crystal	space group	system	functional	remark	result
Rh	No. 225	aluminum on a rhodium site at a coherent twin boundary (CTB) on (111)	DFT-r2SCAN	this method missed its lab check	Δγ per 1% of sites (dilute random solution estimate) -5.8 mJ/m²
bare IrO2(110)	-	etch step CF4(g) → CF3 (on 1 Ir and 1 O) + F (on 1 Ir) (CF4 breaking its C-F bond), 1.20 nm² cell	transition-state theory on rev-vdW-DF2//r2SCAN+rVV10	not checked against measurements; a structure isn't fully relaxed	base-10 logarithm of the forward rate per unoccupied site in s⁻¹, from the gas at 1 Torr, 25 °C -16.4; base-10 logarithm of the forward rate per unoccupied site in s⁻¹, from the gas at 1 Torr, 250 °C -8.5; base-10 logarithm of the forward rate per unoccupied site in s⁻¹, from the gas at 1 Torr, 600 °C -4.1; log10(k/s⁻¹) from the adsorbed state at 25 °C -10.3; log10(k/s⁻¹) from the adsorbed state at 250 °C -0.6; log10(k/s⁻¹) from the adsorbed state at 600 °C 4.6